Simulation summary

r2SCAN run on In₅N₂P₂Sb [R3m, rhombohedral], 4 GPa finished: dilatation ΔV/V = -4.843 %
HSE06 run on WCrO₆, nanosheet (remark: doubtful) finished: VBM depth below vacuum = 10.18 eV